monoclinic YAgSeS (P21) / r²SCAN (remark: signs depend on the cell's orientation) / piezoelectric strain coefficient (d34): 3.1 pC/N / piezoelectric strain coefficient (d36): -2.4 pC/N
triclinic BaAg2SiTeSe3 (P1) / r²SCAN+rVV10 and r²SCAN (remark: signs depend on the cell's orientation) / piezoelectric strain coefficient (d21): -4.6 pC/N / piezoelectric strain coefficient (d22): 6.7 pC/N / piezoelectric strain coefficient (d23): -0.3 pC/N / piezoelectric strain coefficient (d24): -1.8 pC/N / piezoelectric strain coefficient (d25): -2.3 pC/N / piezoelectric strain coefficient (d26): -8.3 pC/N
Na3ReO5 (P3121) / r²SCAN (remark: signs depend on the cell's orientation) / piezoelectric strain coefficient (d11): 7.5 pC/N / piezoelectric strain coefficient (d14): -4.9 pC/N
tetragonal ordered Hg0.5Cd0.5Te (I-42d) / r²SCAN+rVV10 and r²SCAN (remark: signs depend on the cell's orientation) / piezoelectric strain coefficient (d14): 4.2 pC/N / piezoelectric strain coefficient (d36): 4.0 pC/N
Hf3ZrO8 (P1) / r²SCAN (remark: signs depend on the cell's orientation) / piezoelectric strain coefficient (d11): -0.2 pC/N / piezoelectric strain coefficient (d12): -0.1 pC/N / piezoelectric strain coefficient (d13): 0.3 pC/N / piezoelectric strain coefficient (d14): 0.2 pC/N / piezoelectric strain coefficient (d15): 0.0 pC/N / piezoelectric strain coefficient (d16): 7.0 pC/N
triclinic V3W(PO4)6 (P1) / r²SCAN+U and HSE06 (remark: signs depend on the cell's orientation) / piezoelectric strain coefficient (d11): 3.6 pC/N / piezoelectric strain coefficient (d12): -1.0 pC/N / piezoelectric strain coefficient (d13): 0.7 pC/N / piezoelectric strain coefficient (d14): -0.8 pC/N / piezoelectric strain coefficient (d15): -0.1 pC/N / piezoelectric strain coefficient (d16): 0.6 pC/N
orthorhombic ordered Mg0.25Cd0.75Te (Amm2) / r²SCAN+rVV10 and r²SCAN (remark: signs depend on the cell's orientation) / piezoelectric strain coefficient (d15): 5.5 pC/N / piezoelectric strain coefficient (d24): -5.9 pC/N / piezoelectric strain coefficient (d31): 3.0 pC/N / piezoelectric strain coefficient (d32): -2.8 pC/N / piezoelectric strain coefficient (d33): -0.3 pC/N
cubic Cr3B7O13Cl / r²SCAN+U and HSE06 (remark: signs depend on the cell's orientation) / piezoelectric strain coefficient (d14): 11.9 pC/N
α-Bi(SeO3)Cl / r²SCAN (remark: signs depend on the cell's orientation) / piezoelectric strain coefficient (d14): 9.9 pC/N / piezoelectric strain coefficient (d25): 9.7 pC/N / piezoelectric strain coefficient (d36): 14.0 pC/N
BeCN2 (I-42d) / r²SCAN (remark: signs depend on the cell's orientation) / piezoelectric strain coefficient (d14): -3.7 pC/N / piezoelectric strain coefficient (d36): 2.2 pC/N
tetragonal MgAl2Te4 (I-42m) / r²SCAN+rVV10 and r²SCAN (remark: signs depend on the cell's orientation) / piezoelectric strain coefficient (d14): -5.3 pC/N / piezoelectric strain coefficient (d36): -3.9 pC/N
tetragonal ordered Mg0.5Cd0.5SiP2 (I-4) / r²SCAN (remark: signs depend on the cell's orientation) / piezoelectric strain coefficient (d14): 2.8 pC/N / piezoelectric strain coefficient (d15): 0.6 pC/N / piezoelectric strain coefficient (d31): 0.9 pC/N / piezoelectric strain coefficient (d36): 2.7 pC/N